HSE06-D3//r2SCAN+rVV10 run on HfBr4 adsorbate on non-crystalline SiO2 with an areal density of 4.1 OH groups per nm², molecular adsorbate, areal density 0.69 nm⁻² (remark: the same calculation in r2SCAN+rVV10 missed its lab check; distant slab atoms move, so it may depend on the cell's size; one small patch, and a learned potential made the glass; the surface is metastable, as it has a lower form) finished: adsorption energy (negative if bound) = -1.40 eV